Calculated properties

formula; symmetry; theory; elastic constant C13 [GPa]; elastic constant C33 [GPa]; elastic constant C44 [GPa]; Poisson's ratio (Hill average); longitudinal speed of sound in a polycrystal [km/s]; transverse speed of sound in a polycrystal [km/s]
silver aluminum ditelluride (AgAlTe2); P-3m1; DFT (PBE); 38.93; 82.89; 5.67; 0.405; 3.264; 1.305